Calculated properties

Compound, Space group, Theory, "Energy of the lowest competing structure found in a search relative to this crystal (both relaxed with a machine-learning potential, not DFT) [meV per atom]"
CaBe₄CN₂, R-3m, a learned potential, -32